DFT results

At the PBEsol level, the band of the symmetric C-H stretch of CH3 bonded to Si (one mode per cell) at the reacting site after the step SiH3CH3(g) → SiH2CH3* + H* (at the two atoms of one dimer (bare Si and bare Si)) on bare silicon (001) surface with a 2×1 reconstruction (2.4 nm² cell) (remark: not checked against measurements; the product may have lower forms) shows an IR band intensity per simulation cell (electric field along the surface normal) of 0.1 km/mol.

At the PBEsol level, the band of the bend of OH bonded to Ga (one mode per cell) at the reacting site before the step O-Si(SiCl3)Cl2* + H2O → O-Si(SiCl3)Cl(OH)* + HCl (earlier: Si2Cl6 binds at O-H and loses Cl as HCl; SiCl3 = trichlorosilyl) on amorphous InGaZnO$_{4}$ surface with 6.9 OH groups per nm² (1.2 nm² cell) (remark: not checked against measurements; one small patch, and a learned potential made the glass) shows an IR band intensity per simulation cell (electric field along the surface normal) of 9.9 km/mol.

At the rev-vdW-DF2 level, the band of the rock of CH3 bonded to C (the lower in wavenumber of 2 such; one mode per cell) at the reacting site after the step O-H* + Hf(MeCp)2Me(OMe) → O-Hf(MeCp)Me(OMe)* + MeCpH on α-cristobalite SiO$_{2}$(101) with a single-silanol density of 4.9 nm⁻² (1.6 nm² cell) (remark: not checked against measurements; the product may have lower forms) shows an IR band intensity per simulation cell (electric field along the surface normal) of 0.2 km/mol.

According to PBEsol, the band of the symmetric N-H stretch of weakly hydrogen-bonded NH2 bonded to Si (one mode per cell) at the reacting site after the step N-H* + N-HfCl3* → (N)2HfCl2* + HCl (earlier: HfCl4 binds at N-H and loses Cl as HCl) on β-Si$_{3}$N$_{4}$(0001) covered with NH$_{2}$ (6.0 nm⁻²) and NH (6.0 nm⁻²) (1.5 nm² cell) (remark: not checked against measurements; another conformer than in r2SCAN+rVV10; the product may have lower forms; rough, from few k-points) has an in-plane IR intensity per cell (x + y) of 110 km/mol.

According to PBEsol, the band of the skeletal bend at N bonded to two C, Ga and Hf (mixed with the skeletal bend at Ga bonded to four N; one mode per cell) at the reacting site after the step Hf(NMe2)4 → Hf(NMe2)3* + NMe2* on bare (10$\bar{1}$0) surface of GaN (1.0 nm² cell) (remark: not checked against measurements; the product may have lower forms) has an IR band intensity per simulation cell (electric field along the surface normal) of 0.2 km/mol.

At the PBEsol level, the band of the antisymmetric C-H stretch of CH3 bonded to N (the higher in wavenumber of 2 such; 2 modes per cell) at the reacting site before the step O-H* + O-SiMe2(NMe2)* → (O)2SiMe2* + HNMe2 (earlier: SiMe2(NMe2)2 binds at O-H and loses NMe2 as HNMe2) on hydroxylated α-Al$_{2}$O$_{3}$(0001) (15.3 bridging OH/nm²) (1.4 nm² cell) (remark: not checked against measurements) shows an IR band intensity per simulation cell (electric field along the surface normal) of 0.4 km/mol.

At the r²SCAN+rVV10 level, the band of the antisymmetric deformation of CH3 bonded to Al and Mo (mixed with the antisymmetric deformation of CH3 bonded to Al; the higher in wavenumber of 2 such; one mode per cell) at the reacting site after the step AlMe3 → AlMe2* + Me* on adsorbate-free Mo(110) (1.1 nm² cell) (remark: not checked against measurements; the product may have lower forms) shows an IR band intensity per simulation cell (electric field along the surface normal) of 1.2 km/mol.

According to PBEsol, the band of the bend of OH bonded to Hf and Mo (the higher in wavenumber of 2 such; one mode per cell) at the reacting site after the step O-MoF5* + H2O → O-MoF4(OH)* + HF (earlier: MoF6 binds at O-H and loses F as HF) on hydroxylated m-HfO$_{2}$($\bar{1}$11) surface (OH coverage: 2.3 nm⁻² terminal, 2.3 nm⁻² bridging) (1.3 nm² cell) (remark: not checked against measurements; other bonds also changed, which the equation doesn't show; the product may have lower forms; rough, from few k-points) has an in-plane IR intensity per cell (x + y) of 81 km/mol.

According to PBEsol, the band of the bend of SiH bonded to three Ru (the lower in wavenumber of 2 such; one mode per cell) at the reacting site after the step SiH3(NiPr2) → SiH3* + NiPr2* on adsorbate-free Ru(0001) (1.0 nm² cell) (remark: not checked against measurements; the product may have lower forms) has an IR band intensity per simulation cell (electric field along the surface normal) of 2.6 km/mol.

At the PBEsol level, the band of the symmetric Rh-O stretch of O bonded to C and three Rh (mixed with the skeletal bend at Rh bonded to O and 9 Rh; one mode per cell) at the reacting site before the step OMe* + H* → MeOH (earlier: MeOH dissociates at a bond to H) on adsorbate-free Rh(111) (1.0 nm² cell) (remark: not checked against measurements) shows an IR band intensity per simulation cell (electric field along the surface normal) of 0.7 km/mol.